DFT results

Q: What does r²SCAN give for AgCuGa$_2$Y$_2$ (P3m1)?
A: The colour parameter L* is 79, the CIELAB red-green coordinate a* is -2, the CIE 1976 b* coordinate is 18 and the chroma (C*$_{ab}$) is 18.

Q: What does r²SCAN give for AgCa$_4$Mg (P4/mmm)?
A: The colour parameter L* is 86, the CIELAB red-green coordinate a* is 7, the CIE 1976 b* coordinate is 13 and the chroma (C*$_{ab}$) is 15.

Task: estimate the r²SCAN result for Ag$_2$Ba$_3$Mg (P4/mmm).
Answer: colour parameter L* 70, CIELAB red-green coordinate a* -3, CIE 1976 b* coordinate -14 and chroma (C*$_{ab}$) 14

Q: What does r²SCAN give for PPd$_8$Sb$_2$ (C2/m)?
A: The colour parameter L* is 76, the CIELAB red-green coordinate a* is 1, the CIE 1976 b* coordinate is 6 and the chroma (C*$_{ab}$) is 6.

Q: What does r²SCAN give for Ag$_2$AlZn$_9$ (P4/mmm)?
A: The colour parameter L* is 94, the CIELAB red-green coordinate a* is 2, the CIE 1976 b* coordinate is 6 and the chroma (C*$_{ab}$) is 7.

Task: estimate the r²SCAN+rVV10 result for Y6Si2Te3S (C2/m).
Answer: colour parameter L* 64, CIELAB red-green coordinate a* 3, CIE 1976 b* coordinate 3 and chroma (C*$_{ab}$) 4

Task: estimate the r²SCAN result for W5Cr (Cmmm).
Answer: colour parameter L* 79, CIELAB red-green coordinate a* 0.00, CIE 1976 b* coordinate -1 and chroma (C*$_{ab}$) 1

Q: What does r²SCAN give for Ge$_3$Ir$_4$La$_2$Y (P$\bar{4}$m2)?
A: The colour parameter L* is 74, the CIELAB red-green coordinate a* is -5, the CIE 1976 b* coordinate is 1 and the chroma (C*$_{ab}$) is 5.

Task: estimate the r²SCAN result for ZrPd15Bi4 (P4/mmm).
Answer: colour parameter L* 83, CIELAB red-green coordinate a* 0.00, CIE 1976 b* coordinate 3 and chroma (C*$_{ab}$) 3

Task: estimate the r²SCAN result for Hf$_3$MgPd$_4$ (P4/mmm).
Answer: colour parameter L* 69, CIELAB red-green coordinate a* 6, CIE 1976 b* coordinate 9 and chroma (C*$_{ab}$) 11

Q: What does r²SCAN give for GeMgPt$_5$ (P4/mmm)?
A: The colour parameter L* is 82, the CIELAB red-green coordinate a* is -1, the CIE 1976 b* coordinate is -3 and the chroma (C*$_{ab}$) is 3.

Q: What does r²SCAN give for AlCuSrZn (R3m)?
A: The colour parameter L* is 77, the CIELAB red-green coordinate a* is -1, the CIE 1976 b* coordinate is 7 and the chroma (C*$_{ab}$) is 7.